Calculated properties

HSE06 predicts that La_Zr in ordered Hf₀.₅Zr₀.₅O₂ (#7) (polar orthorhombic phase, Hf and Zr in alternate (001) planes, charge +1, spin 1, about C1 symmetry, nucleus: Zr with 7 O at 2.02 to 2.28 Å, 6.76 Å from the atom with the most spin) (remark: a lower, rearranged state exists; the defect's images may have set the spin's place; the isotropic part is numerically unsure by about 3 MHz; the isotropic part lacks core polarization) has an a_iso(⁹¹Zr) of 8.24 MHz.
r²SCAN on HSE06 geometries gives Ti_Zr in m-zirconia (charge +1, spin 1/2, about C1 symmetry, nucleus: Zr with 7 O at 2.04 to 2.26 Å, 2.26 Å from the atom with the most spin) (remark: hardly checked against measurements for such a metal; a lower, rearranged state exists; the isotropic part is numerically unsure by about 3 MHz; the isotropic part lacks core polarization; in a test radical the isotropic part was over 25% off the all-electron value) an a_iso(⁹¹Zr) of 7.75 MHz.